Calculated properties

- surface of amorphous HfO2, initially bare, where 0.8 O per nm² are each replaced by 2 Cl, recoil ejection of Hf from the surface, single MD trajectory, 18.69 eV outward normal recoil of Hf (5 Hf-O, 1 Hf-Cl surface bonds, depth 1.50 Å below the top atom), cell area 1.19 nm², 0 K: r²SCAN molecular dynamics (remark: a learned potential made the glass) gain in potential energy (at 13.25 fs) 1.93 eV, gain in potential energy (at 24.26 fs) 3.84 eV, gain in potential energy (at 38.77 fs) 6.04 eV, gain in potential energy (at 52.04 fs) 6.56 eV, gain in potential energy (at 68.91 fs) 8.36 eV, gain in potential energy (at 86.86 fs) 10.71 eV